DFT results

According to r2SCAN meta-GGA, Ca3AgAu2 in P4/mmm has a colour CIELAB (L*) of 77, a colour CIELAB (a*) of -2, a colour CIELAB (b*) of 4 and a colour CIELAB (C*) of 5. According to r2SCAN meta-GGA, YbGa in Pm-3m, No. 221 has a colour CIELAB (L*) of 78, a colour CIELAB (a*) of -1, a colour CIELAB (b*) of -7 and a colour CIELAB (C*) of 7. According to r2SCAN meta-GGA, Ta4InSiC2 in P-6m2, No. 187 has a colour CIELAB (L*) of 76, a colour CIELAB (a*) of 1, a colour CIELAB (b*) of 4 and a colour CIELAB (C*) of 4. According to r2SCAN meta-GGA, Pd6CuSe2 in Fmmm has a colour CIELAB (L*) of 80, a colour CIELAB (a*) of -2, a colour CIELAB (b*) of 5 and a colour CIELAB (C*) of 5. At the r2SCAN meta-GGA level, Ba2Pt4CuZn3 in P-4m2, No. 115 shows a colour CIELAB (L*) of 75, a colour CIELAB (a*) of 5, a colour CIELAB (b*) of 2 and a colour CIELAB (C*) of 5. At the r2SCAN meta-GGA level, Nb6PtAu in Pm-3, No. 200 shows a colour CIELAB (L*) of 84, a colour CIELAB (a*) of -1, a colour CIELAB (b*) of -1 and a colour CIELAB (C*) of 2. According to r2SCAN meta-GGA, Y2IrPt3Si4 in P-4m2, No. 115 has a colour CIELAB (L*) of 72, a colour CIELAB (a*) of 5, a colour CIELAB (b*) of 0.00 and a colour CIELAB (C*) of 5. At the r2SCAN meta-GGA level, chromium gallium carbide in P6_3/mmc, No. 194 shows a colour CIELAB (L*) of 77, a colour CIELAB (a*) of -5, a colour CIELAB (b*) of 8 and a colour CIELAB (C*) of 9. According to r2SCAN meta-GGA, Pd3Cu3Al2 in Pmmm, No. 47 has a colour CIELAB (L*) of 82, a colour CIELAB (a*) of -1, a colour CIELAB (b*) of 6 and a colour CIELAB (C*) of 6. According to r2SCAN meta-GGA, Pt5Ag3 in C2/m has a colour CIELAB (L*) of 85, a colour CIELAB (a*) of 1, a colour CIELAB (b*) of 5 and a colour CIELAB (C*) of 5. At the r2SCAN meta-GGA level, Ca3Zn2 in Immm, No. 71 shows a colour CIELAB (L*) of 88, a colour CIELAB (a*) of -1, a colour CIELAB (b*) of 7 and a colour CIELAB (C*) of 7. At the r2SCAN meta-GGA level, Cu4Au3Al2 in P-1 shows a colour CIELAB (L*) of 82, a colour CIELAB (a*) of 5, a colour CIELAB (b*) of 6 and a colour CIELAB (C*) of 8. At the r2SCAN meta-GGA level, Mg8Sn2Bi in C2/m, No. 12 shows a colour CIELAB (L*) of 87, a colour CIELAB (a*) of 1, a colour CIELAB (b*) of -1 and a colour CIELAB (C*) of 1. At the r2SCAN+U+rVV10 level, VO2Te in C2/m, No. 12 shows a colour CIELAB (L*) of 76, a colour CIELAB (a*) of 7, a colour CIELAB (b*) of -2 and a colour CIELAB (C*) of 7. At the r2SCAN meta-GGA level, Zr2VIr3 in P6_3/mmc, No. 194 shows a colour CIELAB (L*) of 82, a colour CIELAB (a*) of 2, a colour CIELAB (b*) of 1 and a colour CIELAB (C*) of 2. At the r2SCAN meta-GGA level, Fe2CoPd3 in Cmmm shows a colour CIELAB (L*) of 83, a colour CIELAB (a*) of 0.00, a colour CIELAB (b*) of 2 and a colour CIELAB (C*) of 2. At the r2SCAN meta-GGA level, V8CN2 in C2/m shows a colour CIELAB (L*) of 80, a colour CIELAB (a*) of -1, a colour CIELAB (b*) of 1 and a colour CIELAB (C*) of 1. According to r2SCAN meta-GGA, Pd3Cu2Au2 in C2/m, No. 12 has a colour CIELAB (L*) of 82, a colour CIELAB (a*) of 1, a colour CIELAB (b*) of 5 and a colour CIELAB (C*) of 5. At the r2SCAN meta-GGA level, TmRu4B4 in I4_1/acd, No. 142 shows a colour CIELAB (L*) of 79, a colour CIELAB (a*) of -1, a colour CIELAB (b*) of 3 and a colour CIELAB (C*) of 3. According to r2SCAN meta-GGA, Zr in P63/mmc has a colour CIELAB (L*) of 79, a colour CIELAB (a*) of 1, a colour CIELAB (b*) of 0.00 and a colour CIELAB (C*) of 1. At the r2SCAN meta-GGA level, AgCo5S8 in F-43m shows a colour CIELAB (L*) of 70, a colour CIELAB (a*) of 0.00, a colour CIELAB (b*) of 1 and a colour CIELAB (C*) of 1. According to r2SCAN meta-GGA, Sc4AuSiC2 in P-6m2, No. 187 has a colour CIELAB (L*) of 80, a colour CIELAB (a*) of 0.00, a colour CIELAB (b*) of 1 and a colour CIELAB (C*) of 2. At the r2SCAN meta-GGA level, Sc2MgAu4Sn in R-3m, No. 166 shows a colour CIELAB (L*) of 80, a colour CIELAB (a*) of 3, a colour CIELAB (b*) of 5 and a colour CIELAB (C*) of 6. At the r2SCAN+rVV10 level, K2Mo3As3 in P-6m2, No. 187 shows a colour CIELAB (L*) of 72, a colour CIELAB (a*) of -2, a colour CIELAB (b*) of 0.00 and a colour CIELAB (C*) of 2.